Compound & Space group & Theory & Remark & A_FS (sum of spin-up and spin-down) [Å⁻²] & Average carrier speed at the Fermi level [×10⁵ m/s] & Fermi-level DOS per atom [states/(eV atom)] \\
\hline
CaCo2Si2 & #139 & TASK & not checked against measurements & 19.2 & 5.87 & 0.314 \\
LuSi & Cmcm & r2SCAN & not checked against measurements & 19.1 & 5.91 & 0.416 \\
Li5Ni3N3 & P-62m & r2SCAN & not checked against measurements & 26.7 & 6.13 & 0.304 \\
ScRh3 & Pm-3m & PBEsol & not checked against measurements & 43.1 & 5.15 & 0.952 \\
hcp magnesium & #194 & PBEsol & not checked against measurements & 32.4 & 11.6 & 0.415 \\
hcp Pb & P63/mmc & r2SCAN+SOC & not checked against measurements; the lattice has imaginary phonons at 295 K in one or more functionals & 33.2 & 11.3 & 0.670 \\
diplatinum silicide & #139 & r2SCAN+SOC & not checked against measurements & 26.6 & 11.0 & 0.248 \\
fluorite-type cobalt disilicide & #225 & HSE06 & not checked against measurements & 32.9 & 9.98 & 0.261 \\
Heusler Cu2ZrAl & - & RPBE & not checked against measurements & 24.2 & 6.89 & 0.342 \\
aluminum & #225 & LAK & not checked against measurements & 56.4 & 17.0 & 0.363 \\
WRh3 & #194 & PBEsol & not checked against measurements & 30.8 & 4.21 & 0.772 \\
cuprostibite (dicopper antimonide) & - & HSE06 & not checked against measurements & 25.8 & 11.9 & 0.225 \\
V3PN & Cmcm & HSE06 & not checked against measurements; this method has a lower state, which isn't used & 21.6 & 4.28 & 0.371 \\
Heusler LuCu2In & - & TASK & not checked against measurements & 22.0 & 8.57 & 0.309 \\
AlB2-type vanadium diboride & - & LAK & not checked against measurements & 42.6 & 5.73 & 0.401 \\
CaCu2Si2 & I4/mmm & RPBE & not checked against measurements & 24.2 & 8.30 & 0.311 \\
TiB & Pnma & RPBE & not checked against measurements & 28.8 & 3.90 & 0.508 \\
CaNi2Si & #194 & r2SCAN & not checked against measurements & 30.6 & 6.35 & 0.538 \\
L10 PtCd & - & RPBE & not checked against measurements & 25.9 & 11.2 & 0.289 \\
LaPd2Si2 & #139 & r2SCAN & not checked against measurements & 25.1 & 6.79 & 0.448 \\
cubic Laves phase Al2Lu & #227 & TASK & not checked against measurements & 21.4 & 6.02 & 0.488 \\
MgIn3 & Pm-3m & TASK & not checked against measurements & 29.8 & 15.8 & 0.308 \\
HfRh3 & Pm-3m & PBEsol & not checked against measurements & 43.1 & 5.38 & 0.880 \\
β-brass (CuZn) & - & RPBE & not checked against measurements & 41.3 & 13.5 & 0.259 \\